DFT results

At the r2SCAN+SOC level, RhTa$_{3}$ (Pm$\bar{3}$n, no. 223) shows a computed bandgap energy of 0.0 eV. In experiments on RhTa3 (Pm-3n), the band gap is 0 eV (A15, a metal, no gap).